| Compound | Space group | Case | Functional | Strain-induced change in total energy [meV atom⁻¹] | Uniaxial stress σ (positive in tension) [GPa] |
|---|---|---|---|---|---|
| 3R-tungsten disulfide | R3m | +1.2% [1-100] uniaxial strain | rev-vdW-DF2 | 1.646 | 2.641 |